DFT results

* AlNbO4 (aluminum niobate) in P-4m2: DFT-PBE (remark: doubtful) electron effective mass m* 0.69 m₀
* Bi in Im-3m: DFT (r2SCAN) mean density of states in a window of roughly ±0.4 eV centred on EF 0.647 states/eV per atom
* Si2GeO6 in C222, (001)-plane biaxial strain: -1%: rigid-ion Morse (force field) strain-induced change in total energy 1.225 meV/atom, direction-averaged in-plane stress σip (positive for tension) -1.324 GPa
* spinel sodium molybdate, (001)-plane biaxial strain: -1%: DFT-PBEsol computed minimum direct energy gap 4.466 eV [experiment: unstrained Na2MoO4 (Fd-3m): optical gap 4.57 eV (absorption edge from [F(R)hv]^2 plot, UV-Vis diffuse reflectance)]
* Ga2AlAs3 in Imm2: GFN1-xTB (tight binding) (remark: without LO-TO splitting) top zone-centre optical mode 325 cm⁻¹
* Ca3AsSb in Pm-3m: rSCAN volume 32.9 Å^3/atom
* Gd3Ni7BC in P63/mmc: PBE+U cell length a 5.148 Å, cell parameter along the c axis 14.12 Å
* ZrTiS4 in P-3m1, (0001)-plane biaxial strain: +3%: DFT (LDA) volume 20.2 Å^3/atom